formula & space group & case & method & remark & result \\
\hline
gaseous ICN & - & name: cyanogen iodide & ωB97X-D3(BJ) & - & C–I distance 1.988 Å; C–N distance 1.150 Å; ∠I–C–N 180 ° \\
gaseous SiCl2(OSiH3) & - & name: dichloro(siloxo)silicon & B2GP-PLYP-D3(BJ)//ωB97X-D3(BJ) & not checked against measurements & vertical IE 8.81 eV; adiabatic IP 7.24 eV; vertical electron affinity (VEA) 1.48 eV; AEA 2.59 eV; anion vertical electron detachment energy (VEDE) 3.61 eV \\
atomic O adsorbed on amorphous SiO2 with 2.1 OSiMe3 and 2.1 OH per nm² & - & coverage 0.69 per nm², reacted: CH3O (with CH3 from the surface, on Si) & RPBE-D3//r²SCAN+rVV10 & not checked against measurements; one small patch, and a learned potential made the glass; the surface is metastable, as it has a lower form; other products may be lower & reaction energy for chemisorption from the gas, with reaction at the surface (negative = exothermic) -5.18 eV \\
cubic gallium phosphide & - & P self-interstitial (P_i), charge 0, spin 1/2, about Cs symmetry, nucleus: P with 1 P at 2.10 Å and 3 Ga at 2.31 to 2.41 Å, 2.1 Å from the atom with the most spin & HSE06 & - & local spin population from Voronoi analysis 0.134 electrons; s-orbital spin population in the atom's PAW sphere 0.002 electrons; integrated p spin density inside the atomic PAW sphere 0.071 electrons; d-orbital spin population in the atom's PAW sphere 0.003 electrons \\
orthorhombic Ni3Sb & - & a < b setting & HSE06 & not checked against measurements; this method has a lower state, which isn't used & (ρ₀λ)_a, constant mean free path 6.73 ×10⁻¹⁶ Ω m²; (ρ₀λ)_b, constant mean free path 11.4 ×10⁻¹⁶ Ω m²; ρλ along the c axis at constant λ 8.51 ×10⁻¹⁶ Ω m²; directionally averaged resistivity–mean free path product, constant-λ approximation 8.47 ×10⁻¹⁶ Ω m² \\
a-InGaZnO4 cooled at a rate of 270 × 10¹² K/s & - & O atom (bonded to 1 In, 1 Ga and 2 Zn; to 2 In and 1 Ga without the defect; 3.25 Å from the defect) at interstitial H (charge -1; as a hydroxyl; nearest metals Zn at 2.4 Å, Ga at 2.4 Å, Ga at 2.8 Å, Ga at 3.4 Å and Ga at 3.6 Å) & HSE06 on r²SCAN geometries & such values missed their lab check; a learned potential made the glass; metals trap two of the electrons, and in HSE06 such forms are almost never as stable as charge +1; includes a lasting rearrangement of the glass; the sign means little, as η is near 1 & oxygen-17 quadrupolar coupling C_Q -4.20 MHz \\
isolated neutral Cd–Os atom pair & - & for the lowest-energy unrestricted determinant found & scalar-relativistic r²SCAN & - & expectation value of the S² operator with the atoms 0.9 Å apart 2.01; expectation value of the S² operator with the atoms 1 Å apart 2.02; expectation value of the S² operator with the atoms 1.1 Å apart 2.01; expectation value of the S² operator with the atoms 1.2 Å apart 2.09; expectation value of the S² operator with the atoms 1.3 Å apart 2.08; expectation value of the S² operator with the atoms 1.4 Å apart 2.04 \\
one palladium atom on free-standing graphene with a six-atom hole (one ring) whose 6 rim atoms are replaced by nitrogen & - & - & r²SCAN+rVV10 & this method missed its lab check & −ΔE_ads at the most stable site, relative to the free atom 3.75 eV; energy at the most stable site relative to bulk Pd 0.69 eV; relative energy of the deepest site (zero: adatom on pristine sheet) -2.24 eV \\
slab model of the orthorhombic Pca21 HfO2 (100) surface (free-standing, 6 cation layers) & - & [001] polar axis, added O coverage of 2 per 25 Å² on each face, bound as peroxide & r²SCAN+rVV10 & not checked against measurements & vertical distance from cation layer 1 to cation layer 2, counted from the surface and averaged over the upper and lower faces 2.622 Å; vertical distance from cation layer 2 to cation layer 3, counted from the surface and averaged over the upper and lower faces 2.627 Å; vertical distance from cation layer 3 to cation layer 4, counted from the surface and averaged over the upper and lower faces 2.621 Å \\
Ge & Fd-3m & interstitial Ar at the extrinsic stacking fault on (111), charge 0 & r²SCAN (VASP) & - & Bader charge of Ar at the lowest-energy site in or adjacent to the fault -0.2 e; d_min(Ar–Ge) at the lowest-energy site in or beside the fault 2.780 Å; QTAIM charge of Ar at a site remote from the fault -0.2 e; smallest argon–germanium separation well away from the fault 2.659 Å; relaxation volume Ω_rel in the bulk-like region distant from the fault 29.8 Å^3 \\
C on Si's site near the interface of nitrided SiO2 on 4H-SiC(11-20) & - & 2.3 Å into the 4H-SiC from interface 2, at a site bonded to 3 C + 1 N & HSE06 & one site in one model; this method missed its lab check & Fermi contact term of the C-13 hyperfine interaction on the highest-spin-density atom, charge state -1 125.9 MHz \\
borophosphosilicate glass with three B and two P to 14 Si (modelled as Si28B6P4O75) & - & reaction Si-O + NH3 → Si-NH2 + H-O of one molecule with one Si-O bond, at one 1.66 Å bond picked for a low transition state, with the attacked Si bonded to 4 O, and the leaving O to 1 P and 1 Si at an angle of 123° to the bond, before the molecule comes & r²SCAN+rVV10 & the glass is a bond-switching model & net atomic charge on the attacked Si (Bader) 3.26 e; leaving O Bader charge -1.59 e \\
Si(111), with one H on each top Si atom, after adsorbing 3.5 HF per nm² & - & reaction HF(g) → HF(surface, split or whole), 1.15 nm² cell & rev-vdW-DF2//r²SCAN+rVV10 & r2SCAN+rVV10 missed its lab check on metals; a rebuilt layer, which a real surface needn't reach & mean reaction energy between zero coverage and this coverage -1.02 eV; mean ΔE_rxn from 2.6 nm⁻² up to this coverage -0.98 eV \\
polar orthorhombic (Pca21) ZrO2 with Gd on 6.25% of the cation sites and compensating vacancies on 1.56% of the O sites & - & (001) film at +2% biaxial strain, one quasi-random Zr30Gd2O63 cell, single domain, axis 1 the long one and 3 along the polarization as counted from fluorite & PBEsol & not checked against measurements & stiffness matrix element C44 69 GPa; stiffness matrix element C55 59 GPa; stiffness matrix element C66 87 GPa \\
the aqueous cleavage of the Si-O bond of SiH2(OSiH3)-OSiH3 (a cluster model of hydrogen silsesquioxane) by F⁻ & - & 3 further explicit waters, etchant at 1 mol/L, associative path & LC-ωPBE-D3(BJ)/SMD//B3LYP-D4 & this method missed its lab check & G_rel of the reactant complex (RC) at 25 °C, with the infinitely separated reactants set to zero 47.9 kJ mol⁻¹; free energy ΔG of the reaction intermediate referenced to infinitely separated reactants (adduct, 25 °C) 29.5 kJ mol⁻¹; ΔGPC relative to isolated reactants (T = 25 °C) 43.7 kJ mol⁻¹ \\
gaseous WOCl4 & - & - & PBE0-D3(BJ) & - & total dipole moment 0.58 D; HOMO level -8.94 eV; calculated E_LUMO − E_HOMO 4.01 eV; E_ZPVE 23.2 kJ mol⁻¹; S°_298 383 J/(mol K); harmonic wavenumber of the most intense infrared absorption 391 cm^-1 \\
intermediate in the gas-phase ligand metathesis NbF5 + AlI3 → NbF4I + AlFI2 & - & singlet, with both the reactant and the product bonds & r²SCAN-D4//ωB97X-D3(BJ) & not checked against measurements & ΔH_298 with respect to the isolated reactants -98.2 kJ mol⁻¹ \\
gaseous LaCl2(SMe)⁻ & - & doublet, anion of: dichloro(methanethiolato)lanthanum & ωB97X-D3(BJ) & - & q_Hirshfeld(La) 0.23 e; per-atom Cl Hirshfeld charge -0.42 e; Hirshfeld charge on the methanethiolato ligand -0.38 e; Hirshfeld spin on La 0.92; Hirshfeld spin population ρ_spin of each Cl 0.01; Hirshfeld spin population on the methanethiolato ligand 0.05 \\
single F-for-O substitution in an amorphous oxide with cation composition In:Ga:Zn = 3:1:2 & - & mean over sites, EF = Ec, versus ½F2 and ½O2 & DD-PBE0 & a learned potential made the glass; not checked against measurements; some sites trap no further electrons & formation energy in charge state +1 -0.68 eV \\
gas-phase ligand exchange Ru(EtCp)(dmpd) + AlH3 → RuH(EtCp) + AlH2(dmpd) & - & dmpd: 2,4-dimethylpentadienyl & transition-state theory with Eckart tunneling on PW6B95-D3(BJ)//ωB97X-D3(BJ) & not checked against measurements; in ωB97M-V at 300 °C it's limited by the products' separation, so only an upper bound; one step's saddle wasn't found in DFT & log10 rate constant (cm3 molecule-1 s-1, 100 °C, high-P limit) -36.9; log10 rate constant (cm3 molecule-1 s-1, 200 °C, high-P limit) -30.3; log10 rate constant (cm3 molecule-1 s-1, 300 °C, high-P limit) -25.9; log10 rate constant (cm3 molecule-1 s-1, 400 °C, high-P limit) -22.9 \\
tetragonal (P42/nmc) HfO2 with Nd on 18.8% of the cation sites and compensating vacancies on 4.69% of the O sites & - & stress-free, one quasi-random Hf26Nd6O61 cell & r2SCAN & not checked against measurements; the tetragonal cell is distorted, and is tetragonal only on average; nearer to cubic than to tetragonal & smallest pseudocubic lattice constant 5.162 Å; intermediate edge length of the pseudocubic cell 5.173 Å; max(apc, bpc, cpc) 5.197 Å \\
polar orthorhombic (Pca21) ZrO2 with Nb on 6.25% of the cation sites and N on 3.12% of the anion sites & - & stress-free, one quasi-random Zr30Nb2O62N2 cell & HSE06 & not checked against measurements & cell parameter a 5.269 Å; b lattice parameter 5.046 Å; lattice parameter c 5.079 Å \\
gaseous In(SiCl3)Cl2 & - & name: dichloro(trichlorosilyl)indium & ωB97M-V//ωB97X-D3(BJ) & - & RMS radius of the vertically ionized orbital 2.6 Å \\
unmodified ruthenium (0001) & - & ordered monolayer of the phosphonic acid C6H7O3P (R-PO(OH)2 → RPO3H* + ½ H2, R = phenyl), coverage 4.54 molecules nm⁻², 2 per surface cell & optB88-vdW on rev-vdW-DF2 geometries & not checked against measurements; noisy by about 0.05 eV & WF of the uncoated surface 5.32 eV \\
clean NiSi(010) (Pnma setting, b the shortest axis) & - & etch step HCl(g) → Cl (on 2 Ni) + H (on 1 Si) (HCl breaking its H-Cl bond), simulation cell with a 1.13 nm² cross-section parallel to the surface & r²SCAN+rVV10 & not checked against measurements; the surface is metastable, as it has a lower form & reactant adsorption energy before reaction (negative means binding) -0.41 eV; energy change from the separated reactants to the product -1.58 eV \\
transformation of surface-bound MoO(NH2)(OH) into surface-bound MoO(H2O)(NH) on the Mo/N-terminated (001) facet of β-phase Mo2N & - & - & RPBE//rev-vdW-DF2 & this method puts whole depositions too far uphill & ΔrE for separately adsorbed species 0.53 eV \\
gaseous (dimethylamino)silane (SiH3(NMe2)) & - & Si atom (bonded to 3 H and N), isolated molecule & r²SCAN on r²SCAN+rVV10 geometries & - & Si Bader charge (ground state) 2.73 e; final-state Bader charge of Si, including the core-hole charge 2.15 e \\
thermal ALD of Ni2Si on Ni-terminated δ-Ni2Si(100) (axes b < a < c) from NiCp(NO), then SiH4, then H2 & - & doses: 10 Pa for 2 s then 100 Pa for 10 s then 100 Pa for 10 s, with 5 s purges & a mean-field microkinetic model on optB88-vdW//rev-vdW-DF2 (worse than guessing on published processes) & this model missed its lab check; the precursor already loosens a ligand as it lands; the model has no sink for the precursor's carbon, so any that stays limits growth; saturation is unsure, as dense layers rebuild the surface; self-limited growth, off the film's composition & net growth per cycle (GPC) of Ni at 400 °C 4.4 atoms/nm²; net growth per cycle (GPC) of Si at 400 °C 8.8 atoms/nm² \\
Ir(111) (clean surface) & - & O atom (bonded to H and O, and to Ir of the surface) of intact adsorbed H2O2, adsorption density 0.98 nm⁻² & r²SCAN ΔSCF on r²SCAN+rVV10 geometries & not checked against measurements; at best metastable, as a reacted form is lower & O 1s BE shift from O bonded to H and O in H2O2 vapor, with the adsorbate-free surface's WF added -2.16 eV; initial-state part of the O 1s shift (relative to O bonded to H and O in gaseous H2O2, after adding the adsorbate-free surface's work function) 2.30 eV; final-state (screening) part of the O 1s shift (relative to O bonded to H and O in gaseous H2O2, after adding the adsorbate-free surface's work function) -4.46 eV \\
H-covered Si0.75Ge0.25(001)-2×1, strained to the lattice of Si (−1.0%) & - & reaction H(g) + H* → H2(g) (abstraction by a radical) at a surface Si atom, 2.36 nm² cell & rev-vdW-DF2//r²SCAN+rVV10 & not checked against measurements; one random arrangement of the alloy & reaction energy from separated reactants to separated products -1.28 eV; reaction energy from separated reactants to adsorbed products, before desorption -1.32 eV; ΔE_des of the gaseous product 0.04 eV \\
perovskite (SrTiO3)_4 containing 1 Sr-site La and 1 Ti-site Al & - & lowest arrangement found, (001) film clamped to the lattice of SrMoO3, space group P1, pseudocubic axes a ≤ b & r²SCAN+rVV10 & not checked against measurements; for one orientation of the dopants; omits the quantum motion that keeps real SrTiO3 non-polar; includes local shifts around the defects & mean Ti polar displacement ⟨ua⟩ 0.070 Å; average polar displacement of Ti along b 0.053 Å; mean polar displacement Δ_Ti along c 0.005 Å \\
a-Al2O3 (7.2 OH/nm²) & - & reaction O-H* + Mo(PhEt)2 → O-Mo(PhEt)(PhEt·H)* (Mo(PhEt)2 = bis(ethylbenzene)molybdenum), supercell area 2.22 nm², p_gas = 10 Pa & transition-state theory on rev-vdW-DF2//r²SCAN+rVV10 & this method missed its lab check on sticking probabilities; a lower path may exist; one patch of a glass that a learned potential made; other bonds change too; the product can fall back, so it assumes a further step that takes 1 s; the slab has a lower form & log10 of the net rate per site in s⁻¹ at 150 °C, ignoring competing reactions -8.6; log10 of the net rate per site in s⁻¹ at 250 °C, ignoring competing reactions -10.0; log10 of the net rate per site in s⁻¹ at 350 °C, ignoring competing reactions -11.0; log10 of the net rate per site in s⁻¹ at 450 °C, ignoring competing reactions -11.7 \\